Computed values

formula; space group; case; functional; remark; result; expt.
Ca₂TeF₂; I4/mmm, tetragonal; -; HLE17; -; theoretical Eg 2.20 eV; -
Al₂PSb; Pmc2₁, orthorhombic; -; HSE06; -; formation energy from the elements -0.46 eV atom⁻¹; -
ScCdNi4; F-43m; on the lattice of ScMnNi4; r2SCAN+rVV10; -; average DOS within approximately ±0.2 eV of the Fermi level 0.590 states/eV per atom; -
Sc₂Ir₃Zn; P-3m1, trigonal; -; SG4; -; average DOS within approximately ±0.2 eV of the Fermi level 0.321 states/eV per atom; -
Pb₄STe₃; C2/m, monoclinic; uniaxial ε_[010] = +1.5%, ε⊥ = 0; LDA; -; theoretical Eg 0.59 eV; -
Fr₂Cs₆Te₃Se; Fmm2, orthorhombic; -; r²SCAN; -; formation energy from the elements -1.23 eV atom⁻¹; -
Au₂Bi₂O₂SSe; P4mm, tetragonal; -; rVV10; doubtful: the gap is so narrow that the bands may be crossed or inverted; theoretical minimum direct band gap 0.378 eV; -
RbNaTeI₆; P312, trigonal; -; PBEsol+D4; -; volume per atom 43.6 Å^3/atom; -
Pt₃Ni₂Ag; P4/mmm, tetragonal; -; vdW-DF-C09; -; net spin moment 0.30 μB/atom; -
MgZr2Sn; I4/mmm; -; r²SCAN; -; "basal-plane ρλ 12.69 10⁻¹⁶ Ω m²; c-axis resistivity–mean free path product 38.27 10⁻¹⁶ Ω m²"; -
2H-AlN; -; (11-20) in-plane biaxial strain of -0.75%; PBEsol; -; theoretical Eg 4.16 eV; unstrained AlN (P63mc): band gap 5.9 eV
Ta2Ti2CN; P-3m1; -; PBEsol; -; lowest zone-center optical phonon frequency (negative if imaginary) 51.38 cm⁻¹; -
BaSc₂As₂; I4/mmm, tetragonal; -; optB86b-vdW; -; average DOS within approximately ±0.2 eV of the Fermi level 1.009 states/eV per atom; -
BaCaSbBr; R-3m, rhombohedral; -; PET-OMat-S (machine-learned potential); -; B0 26 GPa; -
Ag₂Tl; Cm, monoclinic; keeping the Ag₂Al lattice; PBEsol; -; theoretical Eg 0.00 eV; -
In₅AlP₃As₃; P3m1, trigonal; -; SCAN; -; average electron effective mass 0.05 mₑ; -
Cs2Li2ZrSe4; C222; -; AM05; doubtful: it includes the strain energy of another functional's geometry; formation energy from the elements -1.31 eV atom⁻¹; -
SrLa₂S₂F₄; I4/mmm, tetragonal; (001) in-plane biaxial strain of +1%; PBEsol; -; theoretical Eg 1.73 eV; -
CsLaTe₂; R3m, rhombohedral; -; HSE06; -; volume per atom 43.8 Å^3/atom; -
Cu₃In₄; Cmmm, orthorhombic; -; PET-OMAD-S (machine-learned potential); -; formation energy from the elements 0.07 eV atom⁻¹; -
InGa₃P₄; Pm, monoclinic; at a pressure of 6 GPa; GFN1-xTB (tight binding); -; volume per atom 21.6 Å^3/atom; -
Hg₃Mn₃Se₄Te₂; P3m1, trigonal; -; r²SCAN; not the ground state; volume per atom 29.6 Å^3/atom; -
Zr2AlN3; Immm; -; r²SCAN; -; "density ρ 6.333 g cm⁻³; mean NN distance 2.135 Å; unit-cell parameter a 3.074 Å; lattice parameter b 4.505 Å; c lattice constant 9.520 Å; mean bond length between the Al site and its 6 nearest neighbours 2.129 Å"; -
Li₂CdGeS₃Se; Cm, monoclinic; -; optPBE-vdW; -; theoretical minimum direct band gap 1.772 eV; -